Simulation summary

Calculations on ZnSi2S in R3m with r2SCAN+rVV10 yield a calculated band gap of 1.3 eV.
With r²SCAN, we obtain for tetragonal Bi$_{4}$Sn$_{2}$Au$_{2}$Pt$_{4}$Ni$_{4}$Y$_{5}$Lu$_{5}$Sb$_{4}$ in I$\bar{4}$, No. 82 a volume of 23 Å³ per atom.
Calculations on the (10-12) surface of ZrBeB in P63/mmc with r²SCAN yield a work function of 4.0 eV.
With AMSET without the carriers' screening of phonons (r2SCAN's bands fitted to HSE06's, with spin-orbit coupling), we obtain for KAlSnSb2 in P3m1 (temperature: 300, bands: hse06, carriers: electrons, doping: 19) a mobility of electrons at 300 K by AMSET of 147 cm²/(V s), a mobility of electrons at 300 K by AMSET along the second-best axis of 181 cm²/(V s), a share of polar phonons in the pure crystal's scattering of electrons at 300 K of 94 %, a rate at which polar phonons scatter electrons in the pure crystal at 300 K of 28.5 per ps, a mobility with 10¹⁹ electrons per cm³ at 300 K by AMSET of 93 cm²/(V s) and a conductivity with 10¹⁹ electrons per cm³ at 300 K by AMSET of 150 S/cm.